First-principles data

At the GGA-PBE level, Tm2BeSiO6 [P21/c] shows a volume of 9.4 Å³/atom.
According to GGA-PBE, KFeAlH6 [F-43m, No. 216] has a volume of 10.8 Å³/atom.
At the r²SCAN level, NbZnGa2 [I-4m2, No. 119] shows a volume of 15.6 Å³/atom.
According to r²SCAN, ThPtAl2 [Cmcm, No. 63] (NM calculation) has a volume of 20.1 Å³/atom.
According to GGA-PBE, Ta5B12 [Immm, No. 71] (NM calculation) has a volume of 9.5 Å³/atom.
According to r2SCAN+U, Sr3Mn3W2O12 [P1] has a volume of 12.6 Å³/atom.
At the r²SCAN level, LaAsO4 [I41/a, No. 88] shows a volume of 13.3 Å³/atom.
According to r2SCAN+rVV10, Sr2Cd2P2Te [R-3m, No. 166] has a volume of 27.1 Å³/atom.